{"formula": "AB-type thermal ALD of Cu on Cu(111) (A = [CuCl]3, B = SiH₄)", "case": "doses: 10 Pa for 2 s then 100 Pa for 10 s, with 5 s purges", "xc": "a mean-field microkinetic model on optB88-vdW//rev-vdW-DF2 (worse than guessing on published processes)", "remark": "this model missed its lab check; growth may be false or begin too cold, as the functionals may put it too far downhill; some by-products' volatility is assumed; unlimited, CVD-like growth from an endless supply of gas, with solid Si favoured; growth counts as unlimited only by its amount, and may be saturated", "net Cu growth per cycle (100 °C) [atoms/nm²]": 37}